Computed values

| compound | symmetry | method | result | measured |
|---|---|---|---|---|
| Cs3Ac2NpS6 | C2/m | r2SCAN+rVV10 shifted to the HSE06 gap | index of refraction at 589 nm for light polarized perpendicular to the ab-plane 2.12; refractive index at 589 nm for light polarized at 17° to b 2.36; n(589 nm) at 17° from the a axis 2.37 | - |
| CsTlCl3 | I4/m | r2SCAN+rVV10 | calculated minimum direct energy gap 1.86 eV; calculated band gap in the presence of spin-orbit coupling 1.30 eV | CsTlCl3 (perovskite): optical gap = 2.5 eV (approximate value) |